Simulation summary

1:2 ordered perovskite Ba3MgNb2O9 was studied in HSE06 hybrid DFT, where its theoretical E_g^dir equals 4.50 eV.

cubic perovskite CaHfO3 was studied in r2SCAN+rVV10, where its theoretical E_g^dir equals 4.52 eV.

Sr3MoO6 [R-3] was studied in HSE06 hybrid DFT, where its theoretical E_g^dir equals 3.91 eV.

Within HSE06 hybrid DFT, Cu2HgGeTe3S [Cm] is found to have a theoretical E_g^dir of 0.52 eV, a theoretical E_g^SOC of 0.38 eV, a density of 6.39 g/cm³ and an E_hull (compound itself excluded from the hull) of 32 meV per atom.

Within r2SCAN+U, Ba4Mo3O10 [I4/mmm, no. 139] is found to have a theoretical E_g^dir of 0.89 eV.

Within HSE06 hybrid DFT, Ba5Sc6O14 [Cmc2_1, no. 36] is found to have a theoretical E_g^dir of 5.06 eV and a theoretical E_g^SOC of 5.05 eV.

RbInTe2 [I4/mcm, no. 140] was studied in HSE06 hybrid DFT, where its theoretical E_g^dir equals 2.17 eV and its theoretical E_g^SOC equals 1.58 eV.

Within HSE06 hybrid DFT, CaSiF6 [Fm-3m, no. 225] is found to have a theoretical E_g^dir of 9.72 eV.